Computed values

Within harmonic transition-state theory on r²SCAN+rVV10//rev-vdW-DF2, HCHO(ads) → HCO(ads) + H(ads) on the Cu(111) surface (remark: the same calculation in rev-vdW-DF2 missed its lab check on barriers) is found to have a log10 of the forward rate constant in s⁻¹ at 200 °C of 6.7, a log10 of the forward rate constant in s⁻¹ at 300 °C of 7.8, a log10 of the forward rate constant in s⁻¹ at 400 °C of 8.7, a log₁₀(k_−1/s⁻¹), reverse step, per site with θ = 1 for each reacting adsorbate, T = 300 °C of 8.2 and a log₁₀ of the surface reaction probability per collision from the gas phase at 300 °C of -3.9.
Within r²SCAN+rVV10, a wurtzite-phase Al0.67Sc0.33N(0001) layer between two tantalum (110) contacts held at the same potential (8 cation planes thick, ordered alloy with zigzag chains of the rarer cation, bcc Ta strained to fit the film, single domain) (remark: not checked against measurements; the electrode is strained by up to 5.2%; an interface reacted) is found to have an out-of-plane E-field in the film (negative if depolarizing) of 0.6 MV/cm.
Within ωB97M-V//r²SCAN+rVV10, HCOOH adsorbed on hydroxylated α-quartz SiO2(0001) with 9.7 geminal OH groups per nm² (molecular adsorbate, areal density 0.70 nm⁻²) (remark: the same calculation in r2SCAN+rVV10 missed its lab check) is found to have an E_ads (negative for stable adsorption) of -0.57 eV.
Within r²SCAN + dilute-defect thermodynamics, orthorhombic ZrSi2 (No. 63) (0.2 at.% Zr-rich) (remark: this method missed its lab check on diffusion in compounds; a lower path may exist) is found to have an effective activation energy of Zr vacancy diffusion along the c axis at 300 °C (formation + migration) of 8.44 eV, an effective diffusion activation energy parallel to c at 300 °C, divacancy mechanism, including formation and migration terms of 5.80 eV and a c-axis effective activation energy for diffusion mediated by Zr interstitials at 300 °C, E_f + Em of 4.62 eV.
the gas-phase reaction Al(C2H5)2F → AlH(C2H5)F + C2H4 was studied in ωB97M(2)//PBE0-D3(BJ) (remark: the same calculation in ωB97M-V missed its lab check), where its enthalpy of reaction at 298 K equals 122.7 kJ mol⁻¹.
Manganese replacing rhodium at the intrinsic stacking fault on the (111) plane in cubic Rh (No. 225) was studied in r²SCAN, where its local magnetic moment on Mn in the site adjacent to the fault plane equals 3.67 Bohr magnetons and its magnetic moment of Mn far from the fault equals 3.62 Bohr magnetons.
Within transition-state theory on RPBE//r²SCAN+rVV10, the reaction SiH2Cl2(g) → SiHCl2* + H* (dissociative adsorption) at two bonded surface atoms (bare Ge and bare Ge) on otherwise hydrogen-terminated Ge(110) surface (A = 1.36 nm² per surface cell) (remark: r2SCAN+rVV10 missed its lab check on barriers) is found to have a lg(r/s⁻¹) per free surface site, gas → TS, 1 Torr, 300 °C of -9.1, a lg(r/s⁻¹) per free surface site, gas → TS, 1 Torr, 400 °C of -7.6 and a lg(r/s⁻¹) per free surface site, gas → TS, 1 Torr, 500 °C of -6.4.
Within r²SCAN-D4//ωB97X-D3(BJ), the dissociation of WHCl into WH and Cl in the gas phase (remark: not checked against measurements) is found to have a BDE(0 K) of 4.40 eV.